DFT results

FePtNi6 [P4/mmm], neutral Ni vacancy (next to 8 Ni and 4 Pt), 32-atom cell by DFT (PBEsol) → DOS within ~0.4 eV of E_F 1.176 states/eV per atom, spin polarisation of the electronic states near the Fermi level -50.62 %, net spin magnetisation per cell 27.71 μB, largest atomic spin magnetic moment 2.795 μB
IrCu2Al3 [Cmmm], neutral Ir vacancy, 24-atom cell by WC → DOS within ~0.4 eV of E_F 0.244 states/eV per atom
Ni3IrGe2Si2 [I4mm] by RPBE → DOS within ~0.4 eV of E_F 0.246 states/eV per atom
ordered Hf0.8Ti0.2C [R-3m] by vdW-DF-C09 → DOS within ~0.4 eV of E_F 0.157 states/eV per atom
moncheite (PtTe2), neutral interstitial O atom, 27-atom cell by r²SCAN+rVV10 → DOS within ~0.4 eV of E_F 0.310 states/eV per atom
Ta2TiC3 [I4/mmm] by DFT (PBEsol) → DOS within ~0.4 eV of E_F 0.308 states/eV per atom
Ga4N3P [P3m1], Mg at the Ga position (site 2 of 4), 1 in 16 by r2SCAN meta-GGA → DOS within ~0.4 eV of E_F 0.048 states/eV per atom
LaMo6S8 [R-3], Br substituting for S (4-fold site), 1 in 16 by DFT (PBE) (remark: doubtful) → DOS within ~0.4 eV of E_F 0.185 states/eV per atom
Na2HgSI [P4/mmm] by WC (remark: doubtful) → DOS within ~0.4 eV of E_F 0.068 states/eV per atom
Ba2NbRuO6 [Fm-3m] by PW91 → DOS within ~0.4 eV of E_F 0.317 states/eV per atom, spin polarisation of the electronic states near the Fermi level -53.02 %, largest atomic spin magnetic moment 0.743 μB
IrPt3 [Pm-3m] by DFT (PBEsol) → DOS within ~0.4 eV of E_F 1.488 states/eV per atom
Nb2C [P-3m1], N at the C position, under -1% of biaxial strain in the (0001) plane, 11.1% N by revPBE → DOS within ~0.4 eV of E_F 0.454 states/eV per atom